DFT results

Within hybrid DFT (HSE06), tetragonal Y₂SiGeO₇ (P4₃) is found to have a mean atomic volume of 12.6 Å³/atom.
TaMoC2 (P4/mmm) was studied in PET-MAD-S 1.6 (machine-learned potential), where its mean atomic volume equals 10.7 Å³/atom.